First-principles data

Crystal & Symmetry & System & Method & Remark & Result \\
\hline
tetragonal CdAl$_{2}$O$_{4}$ & P$\bar{4}$2m & - & DFT-PBEsol & - & volume 13.1 Å³/atom \\
monoclinic Co$_{2}$PdNi$_{6}$ & C2/m & - & DFT-PBEsol & - & density of states within about 0.2 eV of the Fermi level 1.233 states/eV per atom; spin polarisation near the Fermi level -73.51 %; largest spin moment on one atom 1.810 μB \\
HgCu5 & P-62m & - & PET-MAD-S 1.6 (machine-learned potential) & - & volume 13.1 Å³/atom \\
rhombohedral MgZnPbTiO$_{6}$ & R3 & - & r2SCAN+rVV10 & doubtful: it includes the strain energy of another functional's geometry & energy of formation -2.30 eV/atom \\
trigonal Fe$_{7}$Mn$_{3}$ & P3m1 & - & MEAM (force field) & - & bulk modulus 162 GPa \\
tetragonal Hf$_{2}$TaTiCr$_{8}$ & P$\bar{4}$m2 & - & hybrid DFT (HSE06) & - & calculated band gap 0.00 eV \\
MnNi2Al3 & P4/mmm & - & MACE-MPA-0 (machine-learned potential) & - & bulk modulus 130 GPa \\
tetragonal FeIr$_{2}$Zn & P4/mmm & (001) biaxial strain, ε = +1% & optB88-vdW & - & density of states within about 0.4 eV of the Fermi level 0.852 states/eV per atom; largest spin moment on one atom 2.386 μB \\